| Crystal | System | Method | Remark | Result |
|---|---|---|---|---|
| gas-phase reaction Ni(CH2CHCH2)Cp → NiHCp + CH2CCH2 | - | CCSD(T)//PBE0-D3(BJ) | not checked against measurements; a large T1 diagnostic; the program warned about an electronic state | enthalpy of reaction at 298 K 330.9 kJ/mol |
| gas-phase reaction SiMe3(NHSiMe3) + NH3 → SiMe3(NH2) + SiMe3(NH2) | - | r2SCAN-D4//PBE0-D3(BJ) | not checked against measurements | enthalpy of reaction at 298 K 15.5 kJ/mol |
| gas-phase reaction CH3C(NH)NH2 → NH2CNH + CH3 | - | r2SCAN+rVV10//PBE0-D3(BJ) | not checked against measurements | enthalpy of reaction at 298 K 347.3 kJ/mol |
| gas-phase reaction MoOCl4 + HF → MoOFCl3 + HCl | - | r2SCAN-D4//PBE0-D3(BJ) | not checked against measurements | enthalpy of reaction at 298 K -17.2 kJ/mol |
| gas-phase silylation WH2Cp2 + SiH2Cl2 → WH(SiHCl2)Cp2 + H2 | - | PW6B95-D3(BJ)//ωB97X-D3(BJ) | not checked against measurements | ΔH_rxn at 298 K -70.1 kJ/mol |
| metathesis reaction WCl₅ + AlH₃ → WHCl₄ + AlH₂Cl in the gas phase | - | CCSD(T)//ωB97X-D3(BJ) | not checked against measurements; strong spin-orbit coupling is left out | ΔH_rxn at 298 K -80.6 kJ/mol |
| gas-phase reaction WCl5 + Si(NH2)4 → W(NH2)Cl4 + SiCl(NH2)3 | second reactant: a molecular model of an amino group; surface modeled: silicon nitride | CCSD(T)//ωB97X-D3(BJ) | not checked against measurements; strong spin-orbit coupling is left out | ΔH_rxn at 298 K -68.4 kJ/mol |
| gas-phase abstraction pathway from AlH(CH₃)₂ + Cl to Al(CH₃)₂ + HCl | - | CCSD(T)//ωB97X-D3(BJ) | - | ΔH_rxn at 298 K -69.8 kJ/mol |
| silylation channel of the gas-phase MoOCl₄ + SiH₂Cl₂ reaction leading to MoO(SiHCl₂)Cl₃ + HCl | - | r2SCAN-D4//ωB97X-D3(BJ) | not checked against measurements | ΔH_rxn at 298 K 48.3 kJ/mol |
| gas-phase ligand exchange Si(CH3)3(N(CH3)2) + Zn(C2H5)2 → Si(CH2CH3)(CH3)3 + Zn(N(CH3)2)(C2H5) | - | r2SCAN-D4//ωB97X-D3(BJ) | not checked against measurements | ΔH_rxn at 298 K 14.5 kJ/mol |
| the gas-phase protolysis TiCl4 + HN(CH3)2 → Ti(N(CH3)2)Cl3 + HCl | - | PW6B95-D3(BJ)//ωB97X-D3(BJ) | the same calculation in ωB97M-V missed its lab check on transition metals' reaction enthalpies | ΔH_rxn at 298 K 28.7 kJ/mol |
| gas-phase ligand exchange Ir(C2H4)2Cp + AlH3 → IrH(C2H4)2 + AlH2Cp | - | PW6B95-D3(BJ)//ωB97X-D3(BJ) | not checked against measurements | ΔH_rxn at 298 K 95.5 kJ/mol |